DFT results

We ran rVV10 on BiSbSeTe2 in R-3m (remark: without LO-TO splitting) and found that its highest zone-center phonon frequency is 164 cm⁻¹.
When Bi2S2Se in R-3m is calculated with r²SCAN+D3(BJ), the volume is 27 Å³ per atom.
We ran r2SCAN on famatinite Cu3S4Sb ((100) plane strained biaxially by +1.6%) and found that its lowest optical phonon at the zone centre (negative if imaginary) is 73.75 cm⁻¹.
When Fe2MnNZn in #123 ((110) plane strained biaxially by +1%) is calculated with vdW-DF-C09, the net magnetic moment is 1.4 μB per atom.
When PdAu in Cm is calculated with BEEF-vdW, the volume is 17 Å³ per atom.
We ran HSE06+D3 on SiSSe in Ima2 (-1% biaxial strain in the (010) plane) and found that its calculated band gap is 3.4 eV.
We ran PBEsol on LaNiBi in F-43m and found that its bulk modulus is 81 GPa.
We ran r²SCAN+D3(BJ) on Br2H5N in #44 (at 4 GPa) and found that its volume is 13 Å³ per atom.
When half-Heusler PdSnZr is calculated with PET-MAD-S 1.6 (machine-learned potential), the lowest optical phonon at the zone centre (negative if imaginary) is 173.9 cm⁻¹.
We ran HSE06 on Ti3Co in Immm (+1.5% shear strain between [100] and [001]) (remark: without LO-TO splitting) and found that its highest zone-center phonon frequency is 306 cm⁻¹.
We ran PET-MAD-S 1.6 (machine-learned potential) on Be2SeTe3Zn2 in #8 and found that its volume is 24 Å³ per atom.
We ran PBEsol on InLaSi2 in #164 ((11-20) plane strained biaxially by -1.5%) and found that its density of states within about 0.2 eV of the Fermi level is 0.301 states/eV per atom, its energy relative to the unstrained cell is 4.120 meV/atom and its mean in-plane stress, positive in tension is -1.943 GPa.
We ran SevenNet-0 (machine-learned potential) on Cu4GeSiTe6 in #8 and found that its formation energy is -0.1 eV per atom.
When BaSbSc in #129 is calculated with HSE06, the density of states within about 0.2 eV of the Fermi level is 0.607 states/eV per atom.
We ran HSE06 on Ta5W in #164 (at 16 GPa) and found that its lowest optical phonon at the zone centre (negative if imaginary) is 113.6 cm⁻¹.
When Al2SrTe4 in #97 is calculated with r2SCAN, the density is 4.568 g/cm³, the mean distance to the nearest neighbour is 2.763 Å, the lattice constant a is 8.400 Å, the lattice constant c is 6.717 Å and the mean distance from the Sr site to its 8 nearest neighbours is 3.539 Å.
We ran r2SCAN on MoPt4 in #87 and found that its volume is 15 Å³ per atom.
When BrF2Rb in #194 ((0001) plane strained biaxially by +1%) is calculated with revTPSS, the volume is 28 Å³ per atom.
We ran OFR2 on AlBa2NbO6 in #123 (remark: doubtful: it includes the strain energy of another functional's geometry) and found that its formation energy is -3.0 eV per atom.
We ran PBEsol on Ca2Se5Si in #8 (remark: doubtful: the gap is so narrow that the bands may be inverted) and found that its hole mass (harmonic mean over directions) is 0.551 m_e.
When FeHfRuSc in #216 is calculated with RPA@PBEsol (remark: doubtful: it includes the strain energy of another functional's geometry), the formation energy is -0.4 eV per atom.
We ran LDA on RbKZn2P2 in P-3m1 and found that its hole mass (harmonic mean over directions) is 0.198 m_e.
We ran PBEsol on MgPb2S2Se in I4/mmm and found that its bulk modulus is 56 GPa.
When Lu5O12WY in #1 is calculated with r2SCAN, the highest zone-centre vibration of the computed cell is 804.8 cm⁻¹ and the energy of mixing from Y6WO12 and Lu6WO12 in the R-3 structure is 0.909 meV/atom.